Simulation summary

Compound & Space group & Theory & Bulk modulus K [GPa] \\
\hline
Y3AgN & Imma & DFT (r2SCAN) & 90 \\